Simulation summary

When Ti2Nb2Co5Ni (P4/mmm) is calculated with PBE, the enthalpy of formation is -0.18 eV per atom.

We ran PBE+D3 on ordered Si$_{0.5}$Ge$_{0.5}$OS (No. 65) (remark: doubtful: it includes the strain energy of another functional's geometry) and found that its enthalpy of formation is -0.85 eV per atom.